DFT results

According to r2SCAN, monoclinic YbCuW2O8 (space group P2/c, No. 13) has an electron occupation of the 5d subshell per ytterbium atom of 1.0, an EF-referenced center of mass of the occupied Yb 5d partial DOS of -5.53 eV, an electron occupation of the 4f subshell per ytterbium atom of 13.3, an EF-referenced center of mass of the occupied Yb 4f partial DOS of -1.46 eV, an electron occupation of the 3d subshell per copper atom of 9.5 and an EF-referenced center of mass of the occupied Cu 3d partial DOS of -1.32 eV.
At the r2SCAN level, orthorhombic Ni2GeP (space group Pnma, No. 62) shows an electron occupation of the 3d subshell per nickel atom of 8.8, an EF-referenced center of mass of the occupied Ni 3d partial DOS of -2.69 eV, an electron occupation of the 4s subshell per germanium atom of 1.6, an EF-referenced center of mass of the occupied Ge 4s partial DOS of -8.82 eV, an electron occupation of the 4p subshell per germanium atom of 2.8 and an EF-referenced center of mass of the occupied Ge 4p partial DOS of -3.76 eV.
At the r2SCAN level, monoclinic MgBe2TeO6 (space group C2/c, No. 15) shows an electron occupation of the 5s subshell per tellurium atom of 0.7, a mean energy of the filled tellurium 5s states measured from the valence band edge of -9.59 eV, an electron occupation of the 5p subshell per tellurium atom of 1.3, a mean energy of the filled tellurium 5p states measured from the valence band edge of -5.56 eV, an electron occupation of the 2p subshell per oxygen atom of 5.1 and a mean energy of the filled oxygen 2p states measured from the valence band edge of -2.75 eV.
According to r²SCAN+rVV10, NbNiTeSe (space group Pmna) has an electron occupation of the 3d subshell per nickel atom of 8.8, an EF-referenced center of mass of the occupied Ni 3d partial DOS of -2.11 eV, an electron occupation of the 4d subshell per niobium atom of 4.3, an EF-referenced center of mass of the occupied Nb 4d partial DOS of -2.91 eV, an electron occupation of the 5s subshell per tellurium atom of 1.8 and an EF-referenced center of mass of the occupied Te 5s partial DOS of -11.87 eV.